compound  case  functional  remark  result
two-atom system of uncharged Cs and Ta in free space  lowest electronic state found, classical scattering by the repulsive part of the potential, Cs striking Ta at rest, by laboratory energy  scalar-relativistic r2SCAN  not checked against measurements  nuclear stopping cross-section ε<sub>n</sub> at an incident energy of 173 eV 504 eV Å²; nuclear stopping cross-section ε<sub>n</sub> at an incident energy of 520 eV 964 eV Å²; nuclear stopping cross-section ε<sub>n</sub> at an incident energy of 1734 eV 1820 eV Å²; nuclear stopping cross-section ε<sub>n</sub> at an incident energy of 5203 eV 3060 eV Å²
two-atom system of uncharged F and Cs in free space  lowest electronic state found, classical scattering by the repulsive part of the potential, F striking Cs at rest, by laboratory energy  scalar-relativistic r2SCAN  not checked against measurements  nuclear stopping cross-section ε<sub>n</sub> at an incident energy of 114 eV 82.0 eV Å²; nuclear stopping cross-section ε<sub>n</sub> at an incident energy of 343 eV 153 eV Å²; nuclear stopping cross-section ε<sub>n</sub> at an incident energy of 1143 eV 250 eV Å²; nuclear stopping cross-section ε<sub>n</sub> at an incident energy of 3429 eV 348 eV Å²
two-atom system of uncharged O and Rh in free space  lowest electronic state found, classical scattering by the repulsive part of the potential, Rh striking O at rest, by laboratory energy  scalar-relativistic r2SCAN  not checked against measurements  nuclear stopping cross-section ε<sub>n</sub> at an incident energy of 743 eV 435 eV Å²; nuclear stopping cross-section ε<sub>n</sub> at an incident energy of 2230 eV 809 eV Å²; nuclear stopping cross-section ε<sub>n</sub> at an incident energy of 7432 eV 1410 eV Å²; nuclear stopping cross-section ε<sub>n</sub> at an incident energy of 22296 eV 1940 eV Å²
two-atom system of uncharged Si and S in free space  lowest electronic state found, classical scattering by the repulsive part of the potential, S striking Si at rest, by laboratory energy  scalar-relativistic r2SCAN  not checked against measurements  nuclear stopping cross-section ε<sub>n</sub> at an incident energy of 214 eV 319 eV Å²; nuclear stopping cross-section ε<sub>n</sub> at an incident energy of 642 eV 509 eV Å²; nuclear stopping cross-section ε<sub>n</sub> at an incident energy of 2142 eV 772 eV Å²; nuclear stopping cross-section ε<sub>n</sub> at an incident energy of 6425 eV 948 eV Å²
two-atom system of uncharged Nb and Hg in free space  lowest electronic state found, classical scattering by the repulsive part of the potential, Hg striking Nb at rest, by laboratory energy  scalar-relativistic r2SCAN  not checked against measurements  nuclear stopping cross-section ε<sub>n</sub> at an incident energy of 316 eV 743 eV Å²; nuclear stopping cross-section ε<sub>n</sub> at an incident energy of 948 eV 1440 eV Å²; nuclear stopping cross-section ε<sub>n</sub> at an incident energy of 3159 eV 2780 eV Å²; nuclear stopping cross-section ε<sub>n</sub> at an incident energy of 9477 eV 4650 eV Å²
two-atom system of uncharged Sr and Sn in free space  lowest electronic state found, classical scattering by the repulsive part of the potential, Sn striking Sr at rest, by laboratory energy  scalar-relativistic r2SCAN  not checked against measurements  nuclear stopping cross-section ε<sub>n</sub> at an incident energy of 235 eV 621 eV Å²; nuclear stopping cross-section ε<sub>n</sub> at an incident energy of 706 eV 1140 eV Å²; nuclear stopping cross-section ε<sub>n</sub> at an incident energy of 2355 eV 2110 eV Å²; nuclear stopping cross-section ε<sub>n</sub> at an incident energy of 7064 eV 3330 eV Å²
two-atom system of uncharged Be and N in free space  lowest electronic state found, classical scattering by the repulsive part of the potential, N striking Be at rest, by laboratory energy  scalar-relativistic r2SCAN  not checked against measurements  nuclear stopping cross-section ε<sub>n</sub> at an incident energy of 255 eV 120 eV Å²; nuclear stopping cross-section ε<sub>n</sub> at an incident energy of 766 eV 152 eV Å²; nuclear stopping cross-section ε<sub>n</sub> at an incident energy of 2554 eV 176 eV Å²; nuclear stopping cross-section ε<sub>n</sub> at an incident energy of 7663 eV 157 eV Å²
two-atom system of uncharged F and Al in free space  lowest electronic state found, classical scattering by the repulsive part of the potential, F striking Al at rest, by laboratory energy  scalar-relativistic r2SCAN  not checked against measurements  nuclear stopping cross-section ε<sub>n</sub> at an incident energy of 170 eV 175 eV Å²; nuclear stopping cross-section ε<sub>n</sub> at an incident energy of 511 eV 273 eV Å²; nuclear stopping cross-section ε<sub>n</sub> at an incident energy of 1704 eV 375 eV Å²; nuclear stopping cross-section ε<sub>n</sub> at an incident energy of 5112 eV 447 eV Å²
an isolated pair of neutral H and Se atoms  lowest electronic state found, classical scattering by the repulsive part of the potential, H striking Se at rest, by laboratory energy  scalar-relativistic r2SCAN  not checked against measurements  nuclear stopping cross-section ε<sub>n</sub> at an incident energy of 101 eV 2.29 eV Å²; nuclear stopping cross-section ε<sub>n</sub> at an incident energy of 304 eV 2.97 eV Å²; nuclear stopping cross-section ε<sub>n</sub> at an incident energy of 1013 eV 3.48 eV Å²; nuclear stopping cross-section ε<sub>n</sub> at an incident energy of 3038 eV 3.31 eV Å²
an isolated pair of neutral B and Pd atoms  lowest electronic state found, classical scattering by the repulsive part of the potential, Pd striking B at rest, by laboratory energy  scalar-relativistic r2SCAN  not checked against measurements  nuclear stopping cross-section ε<sub>n</sub> at an incident energy of 1084 eV 413 eV Å²; nuclear stopping cross-section ε<sub>n</sub> at an incident energy of 3253 eV 744 eV Å²; nuclear stopping cross-section ε<sub>n</sub> at an incident energy of 10845 eV 1140 eV Å²; nuclear stopping cross-section ε<sub>n</sub> at an incident energy of 32534 eV 1480 eV Å²
two-atom system of uncharged Se and Ba in free space  lowest electronic state found, classical scattering by the repulsive part of the potential, Se striking Ba at rest, by laboratory energy  scalar-relativistic r2SCAN  not checked against measurements  nuclear stopping cross-section ε<sub>n</sub> at an incident energy of 158 eV 398 eV Å²; nuclear stopping cross-section ε<sub>n</sub> at an incident energy of 473 eV 730 eV Å²; nuclear stopping cross-section ε<sub>n</sub> at an incident energy of 1575 eV 1310 eV Å²; nuclear stopping cross-section ε<sub>n</sub> at an incident energy of 4725 eV 2060 eV Å²
two-atom system of uncharged Li and Re in free space  lowest electronic state found, classical scattering by the repulsive part of the potential, Li striking Re at rest, by laboratory energy  scalar-relativistic r2SCAN  not checked against measurements  nuclear stopping cross-section ε<sub>n</sub> at an incident energy of 104 eV 15.0 eV Å²; nuclear stopping cross-section ε<sub>n</sub> at an incident energy of 311 eV 24.6 eV Å²; nuclear stopping cross-section ε<sub>n</sub> at an incident energy of 1037 eV 37.4 eV Å²; nuclear stopping cross-section ε<sub>n</sub> at an incident energy of 3112 eV 47.5 eV Å²
an isolated pair of neutral Fe and Lu atoms  lowest electronic state found, classical scattering by the repulsive part of the potential, Lu striking Fe at rest, by laboratory energy  scalar-relativistic r2SCAN  not checked against measurements  nuclear stopping cross-section ε<sub>n</sub> at an incident energy of 413 eV 571 eV Å²; nuclear stopping cross-section ε<sub>n</sub> at an incident energy of 1240 eV 1140 eV Å²; nuclear stopping cross-section ε<sub>n</sub> at an incident energy of 4133 eV 2260 eV Å²; nuclear stopping cross-section ε<sub>n</sub> at an incident energy of 12399 eV 3770 eV Å²
an isolated pair of neutral Sr and Tl atoms  lowest electronic state found, classical scattering by the repulsive part of the potential, Sr striking Tl at rest, by laboratory energy  scalar-relativistic r2SCAN  not checked against measurements  nuclear stopping cross-section ε<sub>n</sub> at an incident energy of 143 eV 339 eV Å²; nuclear stopping cross-section ε<sub>n</sub> at an incident energy of 429 eV 638 eV Å²; nuclear stopping cross-section ε<sub>n</sub> at an incident energy of 1429 eV 1210 eV Å²; nuclear stopping cross-section ε<sub>n</sub> at an incident energy of 4286 eV 1990 eV Å²
two-atom system of uncharged Ge and Kr in free space  lowest electronic state found, classical scattering by the repulsive part of the potential, Kr striking Ge at rest, by laboratory energy  scalar-relativistic r2SCAN  not checked against measurements  nuclear stopping cross-section ε<sub>n</sub> at an incident energy of 215 eV 462 eV Å²; nuclear stopping cross-section ε<sub>n</sub> at an incident energy of 646 eV 829 eV Å²; nuclear stopping cross-section ε<sub>n</sub> at an incident energy of 2154 eV 1510 eV Å²; nuclear stopping cross-section ε<sub>n</sub> at an incident energy of 6461 eV 2370 eV Å²
two-atom system of uncharged Sc and Hg in free space  lowest electronic state found, classical scattering by the repulsive part of the potential, Hg striking Sc at rest, by laboratory energy  scalar-relativistic r2SCAN  not checked against measurements  nuclear stopping cross-section ε<sub>n</sub> at an incident energy of 546 eV 756 eV Å²; nuclear stopping cross-section ε<sub>n</sub> at an incident energy of 1639 eV 1400 eV Å²; nuclear stopping cross-section ε<sub>n</sub> at an incident energy of 5462 eV 2580 eV Å²; nuclear stopping cross-section ε<sub>n</sub> at an incident energy of 16386 eV 4110 eV Å²